Simulation summary

Q: What does rev-vdW-DF2 give for a parallel bilayer of WSe2 sliding from AbA BcB to AbA CaC stacking (at -2% biaxial strain, sites lettered from the bottom, anions in capitals) (remark: not checked against measurements; sensitive to the choice of valence shells)?
A: The interlayer binding energy is 22.58 meV/Å², the sliding barrier is 14.91 meV per unit cell, the sliding barrier per area is 1.648 meV/Å² and the peak interlayer shear stress is 446 MPa.

Task: estimate the r2SCAN+rVV10 result for a 4-layer stack of BN in Ab Bc Ab Ba stacking (sites lettered from the bottom, anions in capitals) (remark: not checked against measurements).
Answer: interlayer binding energy (per interface) 21.19 meV/Å², electrostatic potential step (vacuum above minus below) -4.3 mV and out-of-plane 2D polarization (positive upward) -0.038 pC/m